According to GFN1-xTB (tight binding), Ga2Al2NAsP2 (Pm) has a formation energy referenced to the Pm phases of Ga2Al2NP3 and Ga2Al2NAs3 of -9.092 meV atom⁻¹.